Calculated properties

HfO6Sr4 (space group R-3c), neutral hydrogen at an interstitial site (H_i), 44-atom supercell
functional: PBEsol
theoretical widest band gap in the vicinity of the Fermi level: 3.664 eV
theoretical highest occupied to lowest unoccupied eigenvalue gap: 0.000 eV

ordered Mg0.4Cd0.6S0.4Se0.6 (space group Cm)
functional: LDA
theoretical widest band gap in the vicinity of the Fermi level: 0.981 eV
theoretical highest occupied to lowest unoccupied eigenvalue gap: 0.981 eV

Co2Pt2NiAl, (110) film, about 8 Å thick, with B for the outermost Al
functional: PBEsol
total magnetic moment per atom: 0.64 μ_B/atom

Rb2TeO4 (space group I4/mmm), F substituting for O (next to 2 Te), 1 in 20
functional: HSE06
remark: doubtful: the cell isn't fully relaxed
substitution energy: -0.71 eV

PtV2 (space group I4/mmm), (101) surface plane, film 12.9 angstroms in thickness
functional: AM05
work function: 4.05 eV

ordered Hf0.5Zr0.5STe, antimony dopant on a tellurium site (Sb_Te) in a sheet, x_Sb = 25%
functional: PBEsol
remark: doubtful
work function: 5.32 eV

ordered BaAg2Sn0.5Ge1.5 (space group P-4m2), neutral barium vacancy (V_Ba), 30-atom simulation cell, with respect to the elemental phases
functional: r2SCAN
formation energy E_f: 3.94 eV

Al3As2BiGaP (space group Cm)
functional: HSE06
Voigt–Reuss–Hill shear modulus: 40.52 GPa
Young's modulus (Voigt–Reuss–Hill average): 101.5 GPa
mixing energy relative to GaAl3P3Bi and GaAl3As3Bi in the R3m structure: 2.683 meV atom⁻¹
ν_VRH: 0.253
longitudinal wave speed c_L in a polycrystal: 5.147 km s⁻¹
polycrystalline transverse sound velocity: 2.961 km s⁻¹

B20 RuSi, platinum dopant on a ruthenium site (Pt_Ru), 1 of 16 replaced
functional: r2SCAN
remark: doubtful: the moment doesn't fit the electron count, so bands are partly filled on this k-mesh
theoretical highest occupied to lowest unoccupied eigenvalue gap: 0.000 eV

ordered Ag2GeS2Te0.5Se0.5 (space group Cm)
functional: CAM-B3LYP
theoretical E_gap: 4.18 eV

CaCu2Si (space group P63/mmc)
functional: LDA
density of states N(E) averaged over approximately E_F ± 0.2 eV: 0.377 states/eV per atom

BaMg2Zn2Ge2 (space group R-3m), (11-20) surface, 6.7 Å film
functional: vdW-DF-cx
work function: 2.97 eV

NbTe4W (space group Cm), two-dimensional structure, layer number N = 1
functional: rev-vdW-DF2
mean nearest-neighbour distance: 2.751 angstrom
thickness t measured between outermost atomic centres: 3.855 angstrom
unit cell dimension a: 3.573 angstrom
cell parameter along the b axis: 6.195 angstrom

Zr4NS (space group I41md), (100) surface, 7.9 Å film
functional: r2SCAN+SOC
remark: doubtful: it includes the strain energy of another functional's geometry
surface energy: 1.64 J m-2

AlIr2W (space group P4/mmm)
functional: PET-MAD-S 1.6 (machine-learned potential)
remark: without LO-TO splitting
highest phonon wavenumber at q = 0 (without LO–TO splitting): 346 1/cm

ordered Sn0.5Ge0.5S2 (space group I-4)
functional: PBEsol
volume per atom: 25.4 Å³/atom

triclinic CaGe2O5
functional: GW (G0W0 from HSE06)
theoretical widest band gap in the vicinity of the Fermi level: 5.773 eV
theoretical highest occupied to lowest unoccupied eigenvalue gap: 5.773 eV

ordered Mg0.5Cd0.5S0.5Se0.5 (space group Cm), copper dopant on a magnesium site (Cu_Mg) (next to 1 S and 3 Se), 1 of 8 replaced
functional: PBEsol
substitution energy: 2.84 eV

GdCo2B2 (space group I4/mmm), (101) surface, 9.9 Å film
functional: PBEsol
surface energy: 2.73 J m-2

Mg2Cd4SeS4Te (space group Cm)
functional: PET-OMAD-S (machine-learned potential)
incompressibility: 52 GPa

Ba3Ca3As2P4 (space group P-62m), Ga substituting for As, 1 in 6
functional: r2SCAN
net spin magnetisation per cell: 2 Bohr magnetons
highest spin magnetic moment among all atomic sites: 0.387 Bohr magnetons

Ba2O6SrTe (space group R-3)
functional: WC
theoretical widest band gap in the vicinity of the Fermi level: 3.409 eV
theoretical highest occupied to lowest unoccupied eigenvalue gap: 3.409 eV

Ge3HfN8Si2 (space group C2/m), neutral hafnium-on-germanium antisite defect (Hf_Ge) (6-fold site), 28-atom supercell
functional: M06-SX
theoretical widest band gap in the vicinity of the Fermi level: 2.365 eV
theoretical highest occupied to lowest unoccupied eigenvalue gap: 2.365 eV

CdS2Sn (space group P63mc), (11-20) surface plane, film 10.2 angstroms in thickness
functional: HSE06
theoretical E_g^dir: 2.156 eV

HfPdSi (space group P21/m)
functional: HSE06
density of states N(E) averaged over approximately E_F ± 0.4 eV: 0.202 states/eV per atom

Nb4AlC2P (space group P-6m2), (11-20) surface, 6.4 Å film
functional: PBEsol
surface energy: 2.78 J m-2

ordered Sc0.2In0.6Ga0.2N (space group R3m), (11-20) surface plane, film 6.9 angstroms in thickness
functional: PBEsol
E_vac − E_CBM: 4.05 eV

Ga2NTi3 (space group P4132)
functional: LDA
remark: doubtful: it includes the strain energy of another functional's geometry
ΔH_f: -1.12 eV/atom

Ba2CoN2 (space group C2/m), (010) surface plane, film 11.2 angstroms in thickness
functional: vdW-DF-cx
total magnetic moment per atom: 0.22 μ_B/atom

In2SSe3Zn (space group Cm)
functional: PBEsol
ΔH_f: -0.58 eV/atom

rhombohedral perovskite CuLaO3, magnesium dopant on a lanthanum site (Mg_La), 1 of 8 replaced
functional: r2SCAN
substitution energy: 5.30 eV

Ag5Al3 (space group R3m), gallium dopant on an aluminum site (Ga_Al) (site 1 of 3), 1 of 12 replaced
functional: PBEsol
substitution energy: 0.07 eV